r2SCAN+rVV10 run on rhombohedral NiMoO3 (No. 148) finished: magnetic moment per atom = 0.20 Bohr magnetons per atom